Computed values

tetragonal CuAg2SbSe4 (I-42m, #121) by DFT-HSE06 → density of states within about 0.4 eV of the Fermi level 0.098 states/eV per atom